Simulation summary

Within HSE06-D3(BJ) on r²SCAN+rVV10 geometries, monolayer ZrS2 supported by a polar CuInP2Se6 monolayer (polar layer strained to fit √3×√3 on 1×1 cells rotated by 30°, upon reversing its dipole from pointing away from ZrS2 to pointing toward it) (remark: not checked against measurements) is found to have a change in the electrostatic potential step ΔV (vacuum above minus vacuum below) of 0.707 V.